crystal & symmetry & case & functional & workfunction [eV] \\
\hline
PtRu & Pmn21 & (100) surface plane, 8.2 Å thin film & r2SCAN & 5.0 \\